Simulation summary

- In2Se [P-3m1, No. 164]: HSE06 (remark: doubtful: it includes the strain energy of another functional's geometry) formation energy from the elements -0.33 eV/atom
- Ba4CuAu2Zn [Cm, No. 8]: AM05 (remark: doubtful: it includes the strain energy of another functional's geometry) formation energy from the elements -0.27 eV/atom
- Mo6MnFeAl4C4 [Cm, No. 8]: PBEsol formation energy from the elements -0.21 eV/atom
- Ga5N2As2Sb [Cm, No. 8]: r2SCAN formation energy from the elements -0.18 eV/atom
- Zr4Rh4InGa3 [Imm2]: PBEsol formation energy from the elements -0.69 eV/atom
- Ti3ZrO8 [I-42m, No. 121]: revTPSS (remark: doubtful: it includes the strain energy of another functional's geometry) formation energy from the elements -3.06 eV/atom
- TaNb2W5 [Cmcm, No. 63]: MS2 (remark: doubtful: it includes the strain energy of another functional's geometry) formation energy from the elements -0.05 eV/atom
- FeCoPt4Ni6 [Immm]: r2SCAN formation energy from the elements -0.16 eV/atom
- Pt3SeS5 [Cm, No. 8], two-dimensional crystal, 1L nanosheet: r2SCAN+D3(BJ) formation energy from the elements -0.41 eV/atom
- Mg2Zn2Se3Te [Cm, No. 8]: LDA (remark: doubtful: it includes the strain energy of another functional's geometry) formation energy from the elements -0.83 eV/atom
- Bi3SbSe2Te4 [Pm, No. 6]: r2SCAN+D3(BJ) formation energy from the elements -0.31 eV/atom
- Y2NiP [Amm2, No. 38]: WC (remark: doubtful: it includes the strain energy of another functional's geometry) formation energy from the elements -1.02 eV/atom
- GaSeS [P1, No. 1]: r2SCAN formation energy from the elements -0.56 eV/atom
- Cd3S2Se [Cc]: TM (remark: doubtful: it includes the strain energy of another functional's geometry) formation energy from the elements -0.57 eV/atom
- Hf3N [P6322, No. 182]: PBEsol formation energy from the elements -1.08 eV/atom
- CoCuSn4 [R-3m, No. 166]: HSE06 (remark: doubtful: it includes the strain energy of another functional's geometry) formation energy from the elements 0.09 eV/atom
- YMoN3 [Pmc21, No. 26]: HSE06 formation energy from the elements -0.91 eV/atom
- MoMn2Al [P4/mmm]: PET-OMat-S (machine-learned potential) formation energy from the elements -0.17 eV/atom
- Pt2CuAl [I4/mmm, No. 139]: LDA (remark: doubtful: it includes the strain energy of another functional's geometry) formation energy from the elements -0.73 eV/atom
- In5Al2N3As4 [R3m, No. 160]: r2SCAN formation energy from the elements -0.15 eV/atom
- Sc2Se [P63/mmc, No. 194]: PBEsol formation energy from the elements -1.03 eV/atom
- Sc5RhGa4 [P4/mmm, No. 123]: GAM (remark: doubtful: it includes the strain energy of another functional's geometry) formation energy from the elements -0.68 eV/atom
- LaO2 [P-1]: SevenNet-l3i5 (machine-learned potential) formation energy from the elements -2.86 eV/atom
- Ga5AlP4Sb2 [Cm, No. 8]: AM05 (remark: doubtful: it includes the strain energy of another functional's geometry) formation energy from the elements -0.24 eV/atom
- ZrSnS2Te2 [Pm, No. 6]: rVV10 formation energy from the elements -0.74 eV/atom
- Hf2ZrO [C2, No. 5]: PBEsol formation energy from the elements -1.47 eV/atom
- Ta2Pt3S2Se8 [C2/m]: rev-vdW-DF2 formation energy from the elements -0.53 eV/atom
- FeCoRh2As4 [Cc]: PET-OMat-S (machine-learned potential) formation energy from the elements -0.32 eV/atom
- Sr2Pt2GaAl [Ibam, No. 72]: r2SCAN+SOC (remark: doubtful: it includes the strain energy of another functional's geometry) formation energy from the elements -0.89 eV/atom
- Po2Bi2S [R-3m]: r2SCAN+rVV10 (remark: doubtful: it includes the strain energy of another functional's geometry) formation energy from the elements -0.28 eV/atom
- Bi2Al4O9 [Pbam]: SOGGA (remark: doubtful: it includes the strain energy of another functional's geometry) formation energy from the elements -2.46 eV/atom
- La6CuAuAl6Si4 [P-62m, No. 189]: HSE06 (remark: doubtful: it includes the strain energy of another functional's geometry) formation energy from the elements -0.67 eV/atom